Computed values

| Formula | Space group | Case | Functional | Density ρ [g/cm^3] | Average nearest-neighbour interatomic distance [Å] | a [Å] | c-axis lattice parameter [Å] | Mean bond length at the S site for 6-fold coordination [Å] | Mean bond length at the Se site for 6-fold coordination [Å] |
|---|---|---|---|---|---|---|---|---|---|
| trigonal Ni3SeS | P3, No. 143 | 3 + 3 superlattice | GGA-PBEsol | 6.964 | 2.256 | 5.798 | 7.055 | 2.252 | 2.339 |